First-principles data

| compound | system | theory | remark | work function shift ΔΦ on coating [eV] |
|---|---|---|---|---|
| clean Cu(111) single-crystal surface | ordered monolayer of the alcohol C18H38O (R-OH → RO* + ½ H2, R = octadecyl), coverage 4.55 molecules nm⁻², 1 per surface cell | optB88-vdW on rev-vdW-DF2 geometries | this kind of calculation missed its lab check; such changes were mostly too negative; noisy by about 0.05 eV | -1.60 |